Relaxed structures from a DFT study of Fe on Si's site at the Si core of the basal 90° Shockley partial in SiC (P63mc)

They can include metastable forms and reference structures, such as a clean host or a free molecule. Learned potentials proposed many of the starting structures, and made any amorphous part.

The defect in the dipole's cell (C448FeSi447, net moment 4 μB), relaxed in r2SCAN:
896
Lattice="19.5527 -20.1928 -1.5565 17.7566 20.1928 1.5522 0 0 12.3107" pbc="T T T"
Si 8.973 -2.384 -0.185
C 14.195 -10.404 -0.099
C 8.888 -5.502 -0.063
C 17.581 -17.968 -0.014
Si 19.373 -17.347 -0.011
C 19.459 -15.457 -0.013
Si 15.943 -14.802 -0.013
Si 21.246 -14.827 -0.012
C 15.98 -12.914 -0.015
C 21.288 -12.924 -0.014
Si 14.224 -12.273 -0.013
Si 19.516 -12.295 -0.012
Si 24.854 -12.31 -0.02
C 19.525 -10.401 -0.015
C 24.866 -10.398 -0.014
Si 12.434 -9.774 -0.018
Si 17.737 -9.777 -0.02
Si 23.084 -9.757 -0.012
Si 28.433 -9.76 -0.016
C 12.401 -7.906 -0.025
C 17.713 -7.882 -0.01
C 23.075 -7.846 -0.009
C 28.442 -7.831 -0.009
Si 8.881 -7.351 -0.035
Si 14.155 -7.271 -0.026
Si 19.484 -7.246 -0.009
Si 24.857 -7.198 -0.008
Si 30.234 -7.205 -0.017
C 14.12 -5.392 -0.018
C 19.432 -5.355 -0.008
C 24.828 -5.286 -0.003
C 30.26 -5.288 -0.021
Si 10.642 -4.883 -0.02
Si 5.408 -4.812 -0.021
Si 15.868 -4.748 -0.009
Si 21.198 -4.709 -0.009
Si 32.081 -4.689 -0.012
Si 26.617 -4.618 0.031
C 10.651 -3.053 -0.01
C 5.49 -2.926 -0.019
C 15.771 -2.856 0
C 21.083 -2.813 -0.011
C 32.163 -2.784 -0.016
Si 13.986 -2.252 0.002
Si 3.79 -2.239 0.01
Si 19.263 -2.2 -0.006
Si 24.64 -2.116 0.012
Si 30.375 -2.107 -0.029
C 13.784 -0.364 0.027
C 19.054 -0.314 -0.002
C 36.012 -0.306 -0.006
C 26.563 -2.684 0.091
C 4.055 -0.346 0.071
Si 5.932 0.243 0.122
Si 11.99 0.231 0.071
Si 27.17 0.538 0.371
Si 9.405 0.206 1.202
C 8.071 -3.027 1.362
Si 25.079 0.535 1.404
C 8.968 2.097 1.413
C 20.233 -17.983 1.533
C 22.122 -15.468 1.529
C 16.81 -15.438 1.527
Si 23.921 -14.852 1.521
Si 18.593 -14.822 1.527
C 13.338 -12.873 1.528
C 18.639 -12.935 1.527
C 23.955 -12.94 1.521
Si 16.871 -12.311 1.527
Si 22.18 -12.297 1.525
C 16.926 -10.463 1.525
C 11.561 -10.403 1.526
C 22.191 -10.396 1.527
C 27.54 -10.408 1.522
Si 9.778 -9.805 1.524
Fe 15.089 -9.779 1.527
Si 20.406 -9.766 1.528
Si 25.761 -9.754 1.525
C 9.763 -7.94 1.511
C 20.388 -7.865 1.529
C 15.012 -7.828 1.524
C 25.761 -7.832 1.529
Si 11.526 -7.318 1.526
Si 16.815 -7.273 1.528
Si 22.165 -7.227 1.529
Si 27.548 -7.187 1.534
C 6.255 -5.456 1.515
C 11.506 -5.459 1.529
C 16.762 -5.378 1.531
C 22.116 -5.332 1.531
C 27.556 -5.268 1.547
Si 8.028 -4.876 1.457
Si 13.238 -4.782 1.529
Si 18.522 -4.732 1.531
Si 23.89 -4.677 1.533
Si 29.384 -4.656 1.533
C 2.889 -2.872 1.541
C 13.165 -2.892 1.541
C 18.408 -2.837 1.534
C 23.773 -2.782 1.536
C 29.454 -2.758 1.533
Si 6.372 -2.358 1.526
Si 11.394 -2.308 1.526
Si 16.607 -2.217 1.541
Si 21.936 -2.176 1.533
Si 33.117 -2.174 1.527
C 21.692 -0.294 1.53
C 33.361 -0.282 1.501
Si 19.893 0.327 1.54
Si 35.163 0.334 1.524
Si 29.927 0.395 1.524
C 14.382 2.179 1.55
C 19.725 2.22 1.542
Si 5.183 2.797 1.544
Si 10.753 2.759 1.515
Si 16.154 2.822 1.545
Si 21.469 2.865 1.54
Si 31.859 2.893 1.544
C 5.25 4.697 1.535
C 10.688 4.661 1.53
C 16.068 4.713 1.542
C 21.397 4.749 1.545
C 31.923 4.78 1.543
Si 7.057 5.309 1.508
Si 12.47 5.317 1.539
Si 17.839 5.355 1.542
Si 28.429 5.461 1.549
C 7.079 7.231 1.526
C 12.444 7.228 1.54
C 17.799 7.251 1.543
C 23.12 7.283 1.547
C 28.431 7.326 1.544
Si 10.655 7.855 1.537
Si 16.013 7.87 1.543
Si 21.342 7.887 1.544
Si 26.654 7.917 1.549
C 10.658 9.773 1.541
C 16.007 9.765 1.544
C 21.329 9.765 1.542
C 26.646 9.778 1.539
Si 14.23 10.402 1.543
Si 19.558 10.396 1.543
Si 24.868 10.384 1.541
C 14.251 12.309 1.546
C 19.572 12.286 1.544
C 24.865 12.251 1.535
Si 16.04 12.929 1.546
Si 21.347 12.898 1.542
C 16.096 14.823 1.549
C 21.389 14.78 1.543
Si 17.892 15.449 1.549
Si 27.661 -2.092 1.608
C 11.154 -0.418 1.592
C 1.345 -0.319 1.551
C 16.39 -0.331 1.558
Si 3.152 0.301 1.567
Si 14.569 0.286 1.582
C 3.354 2.193 1.55
C 30.084 2.289 1.558
C 24.912 2.387 1.552
Si 26.664 2.992 1.602
C 26.668 4.848 1.574
Si 23.148 5.404 1.551
C 18.005 17.345 1.555
Si 16.257 17.993 1.552
C 28.156 -0.239 1.738
C 6.745 -0.522 1.758
C 8.276 -0.525 2.471
Si 8.807 -2.356 2.905
Si 8.881 -7.338 3.046
C 8.877 -5.478 3.02
Si 24.681 -2.12 3.044
C 24.41 -0.237 3.001
C 30.82 -0.249 3.015
Si 22.553 0.359 3.049
Si 7.942 2.72 2.971
C 7.955 4.643 3.026
C 17.576 -17.968 3.066
Si 19.369 -17.346 3.071
C 19.457 -15.456 3.069
Si 15.954 -14.788 3.069
Si 21.244 -14.826 3.066
C 15.986 -12.907 3.07
C 21.286 -12.923 3.065
Si 14.226 -12.274 3.071
Si 19.514 -12.295 3.066
Si 24.856 -12.312 3.058
C 19.524 -10.401 3.069
C 24.867 -10.399 3.063
Si 12.437 -9.78 3.069
Si 17.735 -9.779 3.075
Si 23.084 -9.757 3.065
Si 28.433 -9.759 3.064
C 12.407 -7.916 3.065
C 17.711 -7.884 3.067
C 23.075 -7.846 3.067
C 28.442 -7.83 3.074
Si 14.157 -7.273 3.076
Si 19.483 -7.247 3.067
Si 24.857 -7.2 3.068
Si 30.234 -7.205 3.075
C 14.124 -5.394 3.072
C 19.43 -5.356 3.07
C 24.83 -5.289 3.069
C 30.262 -5.289 3.084
Si 5.408 -4.818 3.064
Si 10.615 -4.828 3.05
Si 15.868 -4.747 3.073
Si 21.196 -4.71 3.07
Si 32.088 -4.697 3.074
Si 26.621 -4.62 3.075
C 5.495 -2.94 3.072
C 10.573 -2.933 3.056
C 15.768 -2.852 3.078
C 21.077 -2.818 3.07
C 32.183 -2.803 3.078
C 26.571 -2.688 3.078
Si 3.785 -2.248 3.08
Si 13.977 -2.245 3.086
Si 19.26 -2.201 3.074
Si 30.413 -2.112 3.07
C 3.973 -0.35 3.11
C 13.698 -0.363 3.14
C 19.044 -0.317 3.072
C 36.002 -0.304 3.075
Si 5.765 0.241 3.146
Si 0.505 0.319 3.093
Si 17.246 0.311 3.085
Si 32.564 0.36 3.052
C 6.069 2.131 3.067
C 11.662 2.122 3.086
C 17.07 2.205 3.081
C 22.355 2.246 3.081
C 32.712 2.254 3.077
C 27.529 2.379 3.149
Si 2.489 2.829 3.092
Si 13.453 2.784 3.089
Si 18.825 2.843 3.078
Si 24.071 2.93 3.101
Si 34.487 2.867 3.076
Si 29.279 3.001 3.093
C 13.377 4.682 3.08
C 18.741 4.73 3.08
C 24.032 4.801 3.101
C 29.304 4.855 3.083
Si 9.759 5.28 3.064
Si 15.158 5.336 3.082
Si 20.501 5.373 3.082
Si 25.784 5.446 3.107
Si 31.075 5.441 3.082
C 9.759 7.209 3.075
C 15.123 7.239 3.082
C 20.464 7.262 3.082
C 25.772 7.312 3.091
Si 7.979 7.864 3.069
Si 13.334 7.861 3.081
Si 18.684 7.878 3.081
Si 23.995 7.904 3.086
Si 29.319 7.926 3.082
C 13.332 9.768 3.083
C 18.672 9.765 3.082
C 23.984 9.77 3.08
Si 11.553 10.42 3.081
Si 16.899 10.399 3.082
Si 22.211 10.39 3.081
C 11.568 12.344 3.085
C 16.919 12.297 3.084
C 22.216 12.27 3.08
Si 18.699 12.917 3.084
Si 23.989 12.869 3.073
Si 13.366 12.951 3.084
C 18.753 14.807 3.086
C 13.411 14.851 3.085
Si 20.539 15.427 3.084
Si 15.222 15.466 3.087
C 15.329 17.365 3.088
Si 18.912 17.978 3.094
C 14.196 -10.408 3.153
Si 11.819 0.222 3.187
Si 27.876 0.565 3.444
Si 8.338 0.215 4.293
C 8.056 -3.006 4.496
Si 29.971 0.54 4.473
C 8.796 2.083 4.502
C 20.233 -17.982 4.608
Si 22.039 -17.361 4.611
C 22.121 -15.466 4.604
C 16.807 -15.439 4.608
Si 18.586 -14.813 4.607
Si 23.921 -14.85 4.597
C 13.325 -12.89 4.609
C 18.626 -12.916 4.607
C 23.956 -12.939 4.597
Si 16.86 -12.284 4.61
Si 22.181 -12.296 4.603
C 11.547 -10.407 4.607
C 16.862 -10.4 4.617
C 22.193 -10.395 4.605
C 27.539 -10.409 4.599
Si 9.771 -9.806 4.6
Si 15.089 -9.766 4.631
Si 20.411 -9.763 4.607
Si 25.761 -9.753 4.603
C 9.761 -7.943 4.586
C 15.058 -7.884 4.611
C 20.391 -7.862 4.606
C 25.76 -7.83 4.607
Si 11.521 -7.317 4.595
Si 16.82 -7.256 4.607
Si 22.168 -7.224 4.606
Si 27.544 -7.178 4.613
C 6.256 -5.462 4.597
C 11.502 -5.453 4.585
C 16.769 -5.371 4.609
C 22.123 -5.326 4.608
C 27.534 -5.244 4.625
Si 8.019 -4.867 4.556
Si 13.242 -4.789 4.608
Si 18.523 -4.727 4.61
Si 23.901 -4.669 4.606
Si 29.338 -4.604 4.609
C 2.891 -2.866 4.621
C 13.178 -2.911 4.615
C 18.409 -2.834 4.613
C 23.808 -2.766 4.599
C 29.337 -2.63 4.605
Si 11.412 -2.36 4.627
Si 6.375 -2.298 4.608
Si 16.609 -2.216 4.617
Si 21.948 -2.173 4.602
Si 33.128 -2.175 4.609
C 1.36 -0.319 4.641
C 16.404 -0.33 4.623
C 21.692 -0.294 4.579
C 33.362 -0.283 4.607
Si 14.595 0.289 4.64
Si 19.891 0.327 4.601
Si 35.16 0.335 4.617
Si 25.119 0.387 4.6
C 3.369 2.187 4.634
C 14.398 2.182 4.623
C 19.72 2.22 4.616
C 24.959 2.286 4.632
C 30.142 2.391 4.622
Si 10.683 2.686 4.598
Si 5.203 2.782 4.628
Si 16.162 2.825 4.62
Si 21.463 2.865 4.617
Si 31.893 2.936 4.617
C 10.655 4.621 4.61
C 5.257 4.687 4.615
C 16.073 4.715 4.619
C 21.394 4.751 4.621
C 26.665 4.835 4.649
C 31.943 4.808 4.619
Si 7.064 5.295 4.588
Si 12.453 5.297 4.616
Si 17.841 5.357 4.62
Si 23.141 5.417 4.627
Si 28.429 5.45 4.631
C 7.081 7.223 4.604
C 12.436 7.217 4.618
C 17.8 7.251 4.62
C 23.116 7.291 4.624
C 28.431 7.32 4.622
Si 10.653 7.856 4.614
Si 16.015 7.871 4.62
Si 21.34 7.89 4.622
Si 26.655 7.916 4.626
C 10.658 9.774 4.618
C 16.007 9.765 4.621
C 21.327 9.767 4.62
C 26.646 9.776 4.615
Si 14.23 10.405 4.621
Si 19.557 10.396 4.621
Si 24.87 10.385 4.617
C 14.251 12.312 4.623
C 19.571 12.286 4.622
C 24.866 12.256 4.612
Si 16.04 12.93 4.623
Si 21.346 12.897 4.62
C 16.095 14.824 4.625
C 21.388 14.778 4.621
Si 17.892 15.45 4.626
C 18.004 17.348 4.632
Si 16.253 17.993 4.63
Si 27.379 -2.064 4.673
C 6.593 -0.402 4.687
Si 3.18 0.297 4.667
Si 26.67 2.974 4.676
C 11.023 -0.531 4.836
C 26.894 -0.232 4.799
C 9.481 -0.552 5.513
Si 8.972 -2.384 5.971
C 17.581 -17.968 6.142
Si 19.372 -17.345 6.147
C 19.458 -15.451 6.145
Si 15.941 -14.797 6.145
Si 21.246 -14.825 6.144
C 15.972 -12.906 6.145
C 21.286 -12.922 6.142
Si 14.208 -12.272 6.147
Si 19.515 -12.29 6.144
Si 24.855 -12.31 6.135
C 19.525 -10.397 6.145
C 24.867 -10.398 6.141
Si 12.431 -9.787 6.144
Si 17.748 -9.766 6.148
Si 23.085 -9.756 6.143
Si 28.433 -9.76 6.139
C 12.409 -7.913 6.138
C 17.72 -7.873 6.145
C 23.075 -7.845 6.145
C 28.442 -7.831 6.146
Si 8.879 -7.351 6.121
Si 14.168 -7.276 6.146
Si 19.489 -7.241 6.146
Si 24.857 -7.198 6.146
Si 30.234 -7.205 6.138
C 8.886 -5.502 6.093
C 14.126 -5.4 6.148
C 19.435 -5.351 6.147
C 30.26 -5.288 6.134
Si 10.64 -4.883 6.137
Si 5.407 -4.812 6.134
Si 15.871 -4.746 6.149
Si 21.2 -4.707 6.146
Si 32.081 -4.689 6.144
C 10.65 -3.052 6.147
C 5.49 -2.926 6.136
C 21.084 -2.811 6.144
C 32.163 -2.784 6.139
Si 19.264 -2.198 6.15
Si 30.375 -2.107 6.127
C 24.233 -0.261 6.103
C 36.012 -0.306 6.15
C 30.643 -0.216 6.079
Si 22.489 0.35 6.129
Si 32.497 0.37 6.125
C 11.689 2.124 6.141
Si 7.953 2.724 6.09
C 7.959 4.646 6.125
Si 9.76 5.284 6.144
Si 7.979 7.864 6.146
C 14.206 -10.399 6.159
C 24.828 -5.286 6.152
Si 26.618 -4.618 6.186
C 15.771 -2.855 6.156
C 26.563 -2.683 6.247
Si 3.789 -2.239 6.166
Si 13.986 -2.249 6.159
Si 24.641 -2.116 6.167
C 13.784 -0.362 6.183
C 4.055 -0.346 6.226
C 19.055 -0.313 6.152
Si 11.99 0.232 6.226
Si 0.5 0.32 6.168
Si 17.24 0.312 6.165
C 6.1 2.14 6.183
C 17.068 2.204 6.162
C 22.346 2.246 6.151
C 32.7 2.255 6.155
C 27.515 2.354 6.227
Si 13.466 2.796 6.153
Si 18.825 2.841 6.158
Si 24.066 2.934 6.155
Si 29.269 2.947 6.176
Si 34.483 2.864 6.159
C 13.382 4.69 6.155
C 18.742 4.729 6.159
C 24.029 4.803 6.159
C 29.295 4.821 6.168
Si 15.161 5.339 6.156
Si 20.501 5.372 6.16
Si 25.784 5.444 6.181
Si 31.066 5.424 6.16
C 9.76 7.212 6.152
C 15.124 7.241 6.158
C 20.464 7.261 6.16
C 25.771 7.311 6.167
Si 13.335 7.86 6.156
Si 18.684 7.878 6.16
Si 23.995 7.903 6.163
Si 29.314 7.923 6.159
C 13.334 9.766 6.158
C 18.672 9.765 6.16
C 23.984 9.77 6.157
Si 11.556 10.415 6.158
Si 16.899 10.399 6.16
Si 22.211 10.39 6.158
C 11.574 12.332 6.163
C 16.918 12.297 6.162
C 22.216 12.269 6.158
Si 13.369 12.948 6.164
Si 18.699 12.918 6.161
Si 23.99 12.866 6.153
C 13.417 14.848 6.167
C 18.753 14.808 6.164
Si 20.539 15.429 6.163
Si 15.225 15.465 6.166
C 15.335 17.363 6.169
Si 18.913 17.978 6.175
Si 5.932 0.243 6.278
Si 27.17 0.538 6.526
Si 9.405 0.207 7.357
C 8.07 -3.026 7.518
Si 8.026 -4.875 7.612
Si 25.078 0.535 7.559
C 8.968 2.097 7.568
C 20.234 -17.982 7.688
C 22.122 -15.467 7.684
C 16.809 -15.434 7.682
Si 23.922 -14.851 7.677
Si 18.587 -14.81 7.682
C 13.327 -12.883 7.684
C 18.626 -12.914 7.682
C 23.956 -12.939 7.676
Si 16.859 -12.281 7.682
Si 22.181 -12.296 7.68
C 11.547 -10.409 7.682
C 16.863 -10.397 7.682
C 22.194 -10.395 7.682
C 27.54 -10.408 7.678
Si 9.771 -9.806 7.679
Si 15.087 -9.773 7.682
Si 20.412 -9.763 7.683
Si 25.761 -9.754 7.68
C 9.762 -7.941 7.666
C 15.063 -7.889 7.681
C 20.391 -7.862 7.684
C 25.761 -7.831 7.685
Si 11.526 -7.322 7.681
Si 16.823 -7.255 7.684
Si 22.167 -7.226 7.685
Si 27.548 -7.187 7.69
C 6.254 -5.456 7.671
C 11.505 -5.46 7.684
C 16.771 -5.369 7.687
C 22.117 -5.331 7.686
C 27.556 -5.267 7.702
Si 13.238 -4.781 7.684
Si 18.525 -4.725 7.687
Si 23.891 -4.676 7.689
Si 29.384 -4.655 7.688
C 2.889 -2.872 7.697
C 13.165 -2.891 7.696
C 18.411 -2.832 7.689
C 23.774 -2.781 7.691
C 29.454 -2.758 7.688
Si 6.371 -2.357 7.681
Si 11.393 -2.307 7.681
Si 16.609 -2.215 7.696
Si 21.937 -2.175 7.688
Si 33.117 -2.174 7.682
C 11.154 -0.418 7.747
C 1.346 -0.319 7.706
C 16.391 -0.33 7.713
C 21.692 -0.293 7.685
C 33.361 -0.282 7.656
Si 3.152 0.301 7.723
Si 14.57 0.288 7.738
Si 19.893 0.328 7.695
Si 35.163 0.334 7.68
Si 29.927 0.395 7.679
C 3.355 2.193 7.706
C 14.382 2.18 7.705
C 19.725 2.22 7.697
C 30.084 2.288 7.714
C 24.911 2.387 7.707
Si 5.183 2.797 7.699
Si 10.753 2.759 7.67
Si 16.154 2.823 7.701
Si 21.469 2.865 7.695
Si 31.859 2.893 7.699
C 5.25 4.697 7.69
C 10.688 4.662 7.686
C 16.068 4.713 7.697
C 21.397 4.749 7.7
C 26.666 4.847 7.729
C 31.923 4.779 7.699
Si 7.058 5.309 7.663
Si 12.47 5.317 7.694
Si 17.839 5.355 7.698
Si 23.148 5.404 7.706
Si 28.428 5.459 7.703
C 7.079 7.231 7.682
C 12.444 7.228 7.696
C 17.799 7.251 7.698
C 23.12 7.283 7.702
C 28.428 7.324 7.698
Si 10.655 7.855 7.693
Si 16.014 7.87 7.698
Si 21.343 7.887 7.699
Si 26.652 7.917 7.703
C 10.658 9.773 7.697
C 16.007 9.765 7.699
C 21.329 9.765 7.697
C 26.642 9.777 7.694
Si 14.23 10.402 7.699
Si 19.558 10.396 7.698
Si 24.866 10.384 7.695
C 14.251 12.309 7.702
C 19.571 12.286 7.699
C 24.863 12.251 7.691
Si 16.04 12.929 7.702
Si 21.346 12.898 7.697
C 16.096 14.823 7.704
C 21.388 14.78 7.698
Si 17.892 15.448 7.704
C 18.005 17.345 7.71
Si 16.257 17.993 7.707
Si 27.661 -2.092 7.763
Si 26.663 2.992 7.758
C 6.744 -0.522 7.913
C 28.156 -0.239 7.893
C 8.276 -0.525 8.626
Si 8.806 -2.355 9.06
Si 7.942 2.72 9.127
C 17.577 -17.967 9.22
Si 19.368 -17.343 9.224
C 19.455 -15.45 9.221
Si 15.952 -14.783 9.222
Si 21.243 -14.824 9.221
C 15.979 -12.899 9.221
C 21.285 -12.922 9.219
Si 14.211 -12.274 9.221
Si 19.514 -12.29 9.221
Si 24.857 -12.312 9.213
C 14.208 -10.402 9.206
C 19.524 -10.397 9.22
C 24.868 -10.399 9.219
Si 12.434 -9.792 9.217
Si 17.747 -9.767 9.218
Si 23.086 -9.757 9.221
Si 28.433 -9.759 9.22
C 12.416 -7.923 9.213
C 17.719 -7.874 9.222
C 23.076 -7.845 9.223
C 28.441 -7.83 9.229
Si 8.879 -7.338 9.199
Si 14.17 -7.277 9.214
Si 19.488 -7.242 9.223
Si 24.858 -7.199 9.224
Si 30.234 -7.205 9.231
C 8.875 -5.478 9.174
C 14.129 -5.4 9.217
C 19.433 -5.352 9.226
C 24.83 -5.289 9.225
C 30.262 -5.289 9.239
Si 5.408 -4.818 9.22
Si 10.613 -4.827 9.203
Si 15.871 -4.744 9.225
Si 21.198 -4.708 9.225
Si 32.088 -4.697 9.23
Si 26.621 -4.62 9.231
C 5.495 -2.94 9.228
C 10.572 -2.933 9.211
C 15.768 -2.851 9.233
C 21.078 -2.816 9.226
C 32.183 -2.802 9.234
C 26.571 -2.688 9.234
Si 3.785 -2.249 9.236
Si 13.978 -2.243 9.239
Si 19.262 -2.199 9.229
Si 24.681 -2.12 9.2
Si 30.413 -2.112 9.225
C 19.045 -0.315 9.228
C 36.002 -0.304 9.23
C 24.409 -0.237 9.156
C 30.82 -0.249 9.17
Si 0.505 0.319 9.248
Si 17.246 0.312 9.241
Si 22.553 0.36 9.204
Si 32.564 0.36 9.207
C 6.069 2.131 9.222
C 11.662 2.123 9.241
C 17.07 2.205 9.237
C 22.354 2.246 9.236
C 32.712 2.254 9.232
Si 2.489 2.829 9.248
Si 13.453 2.784 9.245
Si 18.825 2.843 9.234
Si 34.487 2.869 9.232
Si 29.278 2.999 9.248
C 7.955 4.643 9.181
C 13.378 4.683 9.236
C 18.742 4.73 9.236
C 29.301 4.851 9.238
Si 9.759 5.28 9.22
Si 15.158 5.336 9.237
Si 20.501 5.374 9.238
Si 31.071 5.436 9.237
C 9.759 7.209 9.23
C 15.123 7.239 9.237
C 20.464 7.262 9.238
C 25.771 7.312 9.246
Si 7.979 7.864 9.224
Si 13.334 7.861 9.237
Si 18.684 7.878 9.237
Si 23.995 7.904 9.241
Si 29.311 7.92 9.238
C 13.332 9.768 9.238
C 18.672 9.765 9.237
C 23.983 9.77 9.235
Si 11.553 10.42 9.236
Si 16.899 10.399 9.238
Si 22.211 10.39 9.236
C 11.568 12.344 9.24
C 16.919 12.297 9.24
C 22.215 12.27 9.235
Si 18.699 12.917 9.239
Si 23.988 12.869 9.229
Si 13.366 12.951 9.239
C 18.753 14.807 9.242
C 13.411 14.851 9.24
Si 20.538 15.426 9.24
Si 15.222 15.466 9.242
C 15.328 17.365 9.244
Si 18.912 17.978 9.25
C 3.973 -0.35 9.265
C 13.699 -0.362 9.294
Si 5.766 0.241 9.301
Si 11.82 0.223 9.342
C 27.527 2.377 9.304
Si 24.071 2.929 9.257
C 24.031 4.801 9.256
Si 25.784 5.445 9.263
Si 27.876 0.565 9.599
Si 8.338 0.215 10.448
Si 29.97 0.54 10.628
Si 15.09 -9.765 10.734
C 9.761 -7.943 10.737
Si 11.521 -7.317 10.739
C 11.502 -5.453 10.734
Si 8.019 -4.867 10.711
C 8.056 -3.006 10.651
C 21.692 -0.294 10.735
C 8.796 2.083 10.658
Si 7.065 5.295 10.743
C 20.233 -17.982 10.761
Si 22.039 -17.361 10.765
C 22.121 -15.466 10.758
C 16.807 -15.439 10.759
Si 18.586 -14.813 10.761
Si 23.921 -14.85 10.751
C 13.326 -12.889 10.761
C 18.626 -12.916 10.76
C 23.956 -12.939 10.752
Si 16.861 -12.284 10.759
Si 22.181 -12.296 10.757
C 11.548 -10.407 10.755
C 16.862 -10.4 10.75
C 22.193 -10.395 10.759
C 27.539 -10.409 10.755
Si 9.771 -9.806 10.753
Si 20.411 -9.763 10.758
Si 25.761 -9.753 10.758
C 15.058 -7.884 10.752
C 20.391 -7.862 10.762
C 25.76 -7.83 10.763
Si 16.82 -7.256 10.76
Si 22.168 -7.224 10.763
Si 27.544 -7.178 10.768
C 6.256 -5.462 10.752
C 16.769 -5.371 10.764
C 22.123 -5.326 10.764
C 27.534 -5.244 10.781
Si 13.241 -4.789 10.753
Si 18.523 -4.727 10.765
Si 23.902 -4.669 10.762
Si 29.338 -4.604 10.764
C 2.891 -2.867 10.776
C 13.178 -2.91 10.766
C 18.409 -2.834 10.768
C 23.808 -2.766 10.754
C 29.337 -2.63 10.761
Si 11.412 -2.36 10.78
Si 6.375 -2.299 10.764
Si 16.609 -2.216 10.772
Si 21.948 -2.174 10.758
Si 33.128 -2.175 10.764
Si 27.379 -2.064 10.829
C 6.593 -0.402 10.843
C 1.361 -0.319 10.796
C 16.404 -0.33 10.779
C 33.362 -0.283 10.762
Si 3.18 0.297 10.822
Si 14.595 0.289 10.795
Si 19.891 0.327 10.757
Si 35.16 0.335 10.772
Si 25.118 0.387 10.755
C 3.369 2.187 10.789
C 14.398 2.182 10.778
C 19.72 2.22 10.772
C 24.958 2.285 10.788
C 30.142 2.391 10.777
Si 10.683 2.686 10.754
Si 5.203 2.782 10.783
Si 16.162 2.825 10.776
Si 21.463 2.865 10.773
Si 31.893 2.936 10.773
Si 26.669 2.973 10.831
C 10.655 4.621 10.765
C 5.258 4.687 10.77
C 16.073 4.715 10.775
C 21.394 4.751 10.776
C 26.664 4.834 10.805
C 31.943 4.808 10.774
Si 12.453 5.297 10.771
Si 17.841 5.357 10.775
Si 23.141 5.416 10.783
Si 28.428 5.449 10.787
C 7.082 7.223 10.759
C 12.436 7.217 10.773
C 17.8 7.252 10.776
C 23.116 7.291 10.78
C 28.428 7.317 10.78
Si 10.653 7.856 10.77
Si 16.015 7.871 10.775
Si 21.34 7.89 10.777
Si 26.653 7.915 10.782
C 10.658 9.774 10.774
C 16.007 9.765 10.776
C 21.327 9.767 10.776
C 26.642 9.775 10.771
Si 14.23 10.405 10.776
Si 19.557 10.396 10.776
Si 24.867 10.385 10.772
C 14.251 12.312 10.778
C 19.57 12.286 10.777
C 24.864 12.255 10.767
Si 16.04 12.93 10.778
Si 21.345 12.897 10.775
C 16.095 14.824 10.78
C 21.388 14.778 10.777
Si 17.892 15.45 10.781
C 18.004 17.348 10.787
Si 16.253 17.993 10.785
C 11.023 -0.531 10.991
C 26.894 -0.232 10.954
C 9.481 -0.552 11.668
C 30.643 -0.216 12.235
Si 7.953 2.724 12.245
C 24.233 -0.261 12.259
Si 0.5 0.32 12.322
Si 17.24 0.311 12.321
Si 22.489 0.35 12.285
Si 32.497 0.37 12.28
C 6.1 2.14 12.339
C 11.689 2.123 12.297
C 17.068 2.204 12.318
C 22.346 2.246 12.307
C 32.7 2.256 12.311
Si 13.465 2.796 12.308
Si 18.825 2.84 12.314
Si 24.066 2.934 12.31
Si 29.269 2.948 12.331
Si 34.483 2.864 12.313
C 7.959 4.646 12.281
C 13.382 4.689 12.311
C 18.741 4.729 12.315
C 24.029 4.803 12.314
C 29.295 4.821 12.325
Si 9.76 5.284 12.299
Si 15.161 5.339 12.312
Si 20.501 5.372 12.316
Si 25.784 5.444 12.337
Si 31.066 5.424 12.315
C 9.76 7.212 12.307
C 15.124 7.241 12.313
C 20.464 7.261 12.316
C 25.771 7.311 12.324
Si 7.979 7.864 12.302
Si 13.335 7.86 12.311
Si 18.684 7.878 12.315
Si 23.995 7.903 12.319
Si 29.314 7.923 12.316
C 13.334 9.765 12.313
C 18.672 9.765 12.315
C 23.984 9.77 12.313
Si 11.556 10.415 12.314
Si 16.899 10.399 12.316
Si 22.211 10.39 12.314
C 11.574 12.332 12.318
C 16.918 12.297 12.317
C 22.216 12.269 12.313
Si 13.369 12.948 12.319
Si 18.699 12.918 12.317
Si 23.99 12.866 12.308
C 13.417 14.848 12.322
C 18.753 14.808 12.319
Si 20.539 15.429 12.318
Si 15.225 15.465 12.321
C 15.335 17.363 12.324
Si 18.913 17.978 12.33
C 27.515 2.354 12.383
